| Crystal | Symmetry | Functional | Shear modulus [GPa] | Young's modulus [GPa] | Poisson ratio | Density [g/cm³] | Hydrostatic bulk modulus [GPa] | Universal anisotropy index | lab value |
|---|---|---|---|---|---|---|---|---|---|
| Ti₂Ni₂Sn | P4₂/mnm, No. 136 | r²SCAN | 79.6 | 205 | 0.28 | 7.51 | 158 | 0.00 | - |
| CdS₂O₃·2H₂O | P2₁/c, No. 14 | r2SCAN+rVV10 | 13.7 | 36.2 | 0.32 | 3.18 | 33.6 | 1.2 | - |
| TbPdTl | P6̄2m, No. 189 | r²SCAN | 29.9 | 81.0 | 0.35 | 11.7 | 92.0 | 0.20 | - |
| ScPt₇P₂ | I4/mmm, No. 139 | r²SCAN | 64.3 | 176 | 0.37 | 15.7 | 219 | 0.58 | - |
| Ba3Au2 | R-3c | r²SCAN | 8.8 | 23.1 | 0.32 | 6.05 | 20.9 | 0.28 | - |
| Ca₃AuIn₃Sn₂ | P6̄2m, No. 189 | r²SCAN | 32.9 | 81.4 | 0.24 | 6.40 | 51.6 | 0.10 | - |
| Y5Ag4Ga | P4/mmm | r²SCAN | 31.8 | 83.1 | 0.31 | 6.65 | 72.0 | 0.19 | - |
| C₆H₁₁Cl₁₃N₂Zn₆ | C2, No. 5 | r2SCAN+rVV10 | 5.7 | 14.8 | 0.31 | 2.53 | 12.8 | 0.59 | - |
| Sr₃Ti₂NbO₉ | P3̄m1, No. 164 | r2SCAN+U | 111 | 278 | 0.25 | 5.33 | 186 | 0.05 | - |
| ScZr₂In | I4/mmm, No. 139 | r²SCAN | 45.8 | 117 | 0.28 | 6.31 | 87.2 | 0.59 | - |
| HgAu₂F₈ | P4/mcc, No. 124 | r²SCAN | 16.1 | 39.6 | 0.23 | 7.08 | 22.6 | 0.34 | - |
| Cu₂Co(AsO₄)₂ | P1̄, No. 2 | r2SCAN+U | 37.1 | 94.4 | 0.27 | 4.98 | 52.4 | 3.8 | - |
| Heusler AgAuZn₂ | - | r²SCAN | 26.6 | 74.5 | 0.40 | 11.7 | 124 | 8.3 | - |
| Sr₃Ga₂O₆ | I4/mmm, No. 139 | r²SCAN | 61.3 | 158 | 0.29 | 5.53 | 126 | 1.6 | - |
| LaRhBi | P6̄2m, No. 189 | r²SCAN | 32.5 | 87.2 | 0.34 | 10.2 | 91.9 | 0.21 | - |
| ErPtGe₂ | Immm, No. 71 | r²SCAN | 55.4 | 145 | 0.31 | 11.1 | 126 | 0.60 | - |
| YFe₆Sn₆ | Immm, No. 71 | r²SCAN | 65.1 | 161 | 0.24 | 8.29 | 103 | 0.27 | - |
| V₃CAs | Cmcm, No. 63 | r²SCAN | 85.6 | 225 | 0.31 | 6.65 | 195 | 1.3 | - |
| palladium(II) selenide (PdSe) | R3m, No. 160 | r²SCAN | 33.2 | 89.7 | 0.35 | 8.01 | 102 | 0.31 | PdSe (P42/m): density = 7.8 g/cm³ |
| BaLaS₂ | P6₃/mmc, No. 194 | r2SCAN+rVV10 | 34.9 | 88.3 | 0.27 | 4.99 | 62.9 | 0.32 | - |
| lithium metaplumbate (Li₂PbO₃) | C2/c, No. 15 | r²SCAN | 52.6 | 132 | 0.26 | 6.97 | 86.1 | 1.2 | - |
| Ba₂YAlTe₅ | Cmc2₁, No. 36 | r2SCAN+rVV10 | 17.2 | 44.0 | 0.28 | 5.35 | 31.9 | 1.0 | - |
| PtSbSe | P2₁3, No. 198 | r²SCAN | 40.3 | 107 | 0.33 | 10.1 | 107 | 0.10 | - |
| MgIrSn | Pnma, No. 62 | r²SCAN | 41.2 | 108 | 0.31 | 8.98 | 87.7 | 1.1 | - |